Calculated properties

When trechmannite (AgAsS₂) is calculated with AMSET (on r2SCAN's bands), the mobility of electrons in the photodiode is 13.1 cm²/(V s) and the mobility of holes in the photodiode is 7.9 cm²/(V s).